When a Zn atom (bonded to 3 O; to 4 O without the defect; 3.73 Å from the defect) at an O vacancy (charge +2; the missing O was bonded to 1 In, 1 Ga and 1 Zn; nearest metals Zn at 2.1 Å, In at 2.5 Å, Ga at 3.0 Å, Ga at 3.1 Å and Ga at 3.5 Å) in melt-quenched amorphous InGaZnO4 (quench rate 270 K/ps) is calculated with HSE06 on r2SCAN geometries (remark: such values missed their lab check; a learned potential made the glass), the ⁶⁷Zn quadrupole coupling constant (C_Q) is 43.2 MHz.